Computed values

r²SCAN gives an O atom (bonded to 3 In; to 3 In and 1 Zn without the defect; 3.77 Å from the defect) at an O vacancy (charge +2; the missing O was bonded to 1 In, 1 Ga and 2 Zn; nearest metals Zn at 2.2 Å, In at 2.5 Å, Ga at 2.7 Å, Zn at 3.0 Å and In at 3.5 Å) in a-InGaZnO4 (cooling rate 3 K/ps) (remark: such values missed their lab check; a learned potential made the glass; includes a lasting rearrangement of the glass) a ¹⁷O quadrupolar coupling constant C_Q of 5.46 MHz and a η (EFG) of 0.32.